Simulation summary

Formula	Symmetry	Theory	Result
KCaBr3 (potassium calcium bromide)	Cmcm	DFT-r2SCAN	magnetization M 0.00 μ_B/atom
Na3ZnGaO4	Pc	DFT-r2SCAN	computed smallest valence-to-conduction band separation at the same k-point 2.43 eV